When an O atom (bonded to 2 Ga and 1 Zn at 1.81 to 1.91 Å) in a-InGaZnO (In:Ga:Zn = 3:1:2) (defect-free, quenched sample 4) is calculated with r2SCAN meta-GGA (remark: such values missed their lab check; a learned potential made the glass), the oxygen-17 quadrupolar coupling C_Q is 2.40 MHz and the EFG asymmetry parameter η is 0.58.
We ran r2SCAN+rVV10//rev-vdW-DF2 on BN adsorbed on the Ru (10-15) facet (remark: the same calculation in rev-vdW-DF2 missed its lab check) and found that its formation energy w.r.t. BH3(g) + NH3(g) + H2(g) is -2.32 eV.
When an MFM capacitor at V = 0 (film: Pca21 Hf0.5Zr0.5O2 (001), both electrodes: TiN (111) with Ti termination) (8 cation planes thick, ordered alloy, rock-salt TiN strained to fit the film, abrupt single-domain model, polarization counted from cubic fluorite, polarized from bottom to top, with one O vacancy between cation planes 5 and 6 from the bottom, on a site that is fourfold in the bulk, one per 79 Å², neutral cell) is calculated with r2SCAN+rVV10 (remark: not checked against measurements; the film became distorted at an interface), the VFE (uncorrected, relative to O2 at 0 K) is 6.46 eV, the Bader electron transfer from the defect to the bottom electrode atoms is -0.02 and the defect-induced Bader electron gain of the top electrode's own atoms is 0.00.
We ran HSE06 on r2SCAN geometries on W migration by the vacancy mechanism in Ta2AlC (P63/mmc) (on Al's site, paired with a vacancy of Al) (remark: not checked against measurements; a hybrid on so coarse a k-mesh is unreliable in a metal; activation energies built on it missed their lab check) and found that its in-plane migration barrier, (001) plane is 1.57 eV and its E_saddle,max (solute hops) − E_min (solute–vacancy pair) is 1.57 eV.
We ran r2SCAN+rVV10 on one H2O molecule in organosilicate glass (SiCOH) with CH3/Si = 1 (Si22C22O33H66 model) (at one cell's lowest site, centred 2.04 Å from the nearest atom of the undisturbed glass, closest contact H to O 1.90 Å, at rest) (remark: the glass is a bond-switching model) and found that its highest harmonic vibrational wavenumber of the guest in the rigid glass is 3730 1/cm, its 2nd largest harmonic wavenumber of the guest species with the host immobilized is 3650 1/cm, its 3rd highest guest harmonic frequency in the frozen-host approximation is 1610 1/cm, its 4th highest harmonic frequency from the guest-only partial Hessian is 600 1/cm, its 5th highest harmonic frequency from the guest-only partial Hessian is 550 1/cm and its 6th highest harmonic frequency from the guest-only partial Hessian is 390 1/cm.
When a single Cu adatom on W(110) with Zn in a quarter of its top layer is calculated with transition-state theory on r2SCAN+rVV10 (remark: not checked against measurements; the added element's arrangement is assumed), the hopping rate per path in the easiest direction at 25 °C is 23000 s⁻¹, the hopping rate per path in the easiest direction at 100 °C is 850000 s⁻¹, the hopping rate per path in the easiest direction at 250 °C is 5.2e+07 s⁻¹ and the hopping rate per path in the easiest direction at 400 °C is 5.1e+08 s⁻¹.
When a shorted capacitor of tetragonal (P4mm) PbZr0.5Ti0.5O3 (001) between Ag(001) electrodes (17 cation planes thick, ending in (Zr,Ti)O2, ordered alloy, fcc Ag strained to fit the film, abrupt single-domain model, at the interface that the polarization points away from) is calculated with r2SCAN+rVV10 (remark: not checked against measurements), the 2D density of O(film)···Ag(electrode) close contacts is 12.6 per nm², the shortest O(film)–Ag(electrode) distance is 2.23 Å, the avg. contact length, film O to electrode Ag is 2.23 Å, the 2D density of Zr(film)···Ag(electrode) close contacts is 12.6 per nm², the shortest Zr(film)–Ag(electrode) distance is 3.23 Å and the avg. contact length, film Zr to electrode Ag is 3.23 Å.
When the aqueous conversion of [Sn(CH3N5)(OH)(H2O)2]⁺ (distorted seesaw, singlet, ligand bound by 1 ring N, protonated at ring N) to [Sn(CH2N5)(H2O)4]⁺ (square pyramidal, singlet, ligand bound by 1 ring N) (balanced by liquid water; ligand, in any protonation state: 5-aminotetrazolate) is calculated with r2SCAN-D4/SMD//B3LYP-D4 with no outer waters (remark: not checked against measurements), the standard Gibbs free energy change at 25 °C is 33.2 kJ/mol.
We ran LDA on r2SCAN+rVV10 geometries on a free-standing (001) film of 6 cation layers cut from monoclinic (P21/c) HfO2 (2×1 cell, bare, doped with 2 N for O and 1 O vacancy per 53 Å² cell, dopants in the outermost cation layer) (remark: not checked against measurements) and found that its dopant solution energy referenced to NH3 (taken up) and H2O (released) is 2.394 eV per N and its change in vacuum-level offset upon doping (face nearer the dopants minus far face) is -0.09 eV.
We ran PBEsol + non-self-consistent spin-orbit coupling on rescaled r2SCAN geometries on an isolated 2.37 nm thick (111) slab of Ag (Fm-3m, cubic) (10 atomic layers) and found that its electronic density of states at the Fermi energy, N(EF) is 0.277 states/(eV atom).
When an O atom (of a hydroxyl; neighbours In at 2.21 Å (which has 6 O), In at 2.32 Å (6 O), In at 2.34 Å (5 O); H at 0.993 Å; 0.99 Å from the defect) at interstitial H (charge +1; as a hydroxyl; nearest metals In at 2.5 Å, Ga at 2.7 Å, In at 2.7 Å, In at 2.9 Å and Ga at 2.9 Å) in amorphous In-Ga-Zn oxide (In:Ga:Zn = 2:1:2) is calculated with HSE06 on r2SCAN geometries (remark: such values missed their lab check; a learned potential made the glass), the oxygen-17 quadrupolar coupling C_Q is -4.97 MHz and the EFG asymmetry parameter η is 0.54.
We ran PBEsol on HSE06 geometries on interstitial Fe (Fe_{i}) in beta-Si3N4 (charge -2, spin 1, about Cs symmetry, nucleus: Fe with 4 Si at 2.29 to 2.42 Å and 3 N at 2.37 to 2.45 Å, part of the defect and with the most spin) and found that its net spin within the atom's Voronoi cell is 2.096 electrons.
We ran ωB97M-V//PBE0-D3(BJ) on the gas-phase reaction SbCl2(NEtMe) → SbCl2 + NEtMe (remark: not checked against measurements) and found that its bond dissociation energy at 298 K (as an enthalpy) is 230.4 kJ/mol, its reaction Gibbs free energy at 298 K and 1 bar is 174 kJ/mol, its reaction Gibbs free energy at 500 K and 1 bar is 135 kJ/mol and its reaction Gibbs free energy at 700 K and 1 bar is 97 kJ/mol.
We ran r2SCAN+rVV10 on a P4mm PbTiO3(001) ferroelectric capacitor with RuO2-terminated SrRuO3(001) top and bottom electrodes in short circuit (21 cation planes thick, ending in PbO, cubic perovskite SrRuO3 strained to fit the film, abrupt single-domain model, planes counted from the interface that the polarization points away from) (remark: not checked against measurements) and found that its out-of-plane polar offset Δz(cation–anion) at cation plane 13 is 0.36 Å, its out-of-plane polar offset Δz(cation–anion) at cation plane 14 is 0.28 Å, its out-of-plane polar offset Δz(cation–anion) at cation plane 15 is 0.36 Å, its out-of-plane polar offset Δz(cation–anion) at cation plane 16 is 0.28 Å, its out-of-plane polar offset Δz(cation–anion) at cation plane 17 is 0.36 Å and its out-of-plane polar offset Δz(cation–anion) at cation plane 18 is 0.28 Å.
We ran r2SCAN+rVV10 on the reaction O-H* + HfCl4 → O-HfCl3* + HCl (first ligand exchange) on Si0.5Ge0.5(100), with OH on each dimer's Si and H on its Ge, on alternate sides of the row (1.22 nm² cell) (remark: one random arrangement of the alloy) and found that its d(H–Cl) at the TS (bond formed) is 1.43 Å, its d(Hf–O) at the TS (bond formed) is 1.99 Å, its transition-state interatomic distance of the O–H bond broken in the reaction is 1.40 Å, its transition-state interatomic distance of the Hf–Cl bond broken in the reaction is 2.70 Å and its lower bound on the imaginary frequency of the transition state is 454 1/cm.
We ran r2SCAN+rVV10 on one H2O molecule in amorphous Si40O70 (SiOₓ, x = 1.75) (at one cell's bottleneck, in a ring of 7 Si and 6 O atoms, centred 1.98 Å from the nearest atom of the undisturbed glass, closest contact H to O 1.80 Å, at the transition state) (remark: the glass is a bond-switching model) and found that its 7th highest harmonic frequency from the guest-only partial Hessian is 310 1/cm and its 8th highest harmonic frequency from the guest-only partial Hessian is 250 1/cm.